When rutile TiO2 with 2 Al for Ti and 1 O vacancy in 16 formula units (lowest arrangement found, (110) film at -2% biaxial strain, space group Fmm2) is calculated with DFT-PBEsol (remark: not checked against measurements; the rutile cell can't hold a distortion that may lower it; for one orientation of the dopants), the lowest zone-center optical phonon (47-atom cell, no LO-TO splitting) is 75 cm-1 and the highest zone-center optical phonon (47-atom cell, no LO-TO splitting) is 900 cm-1.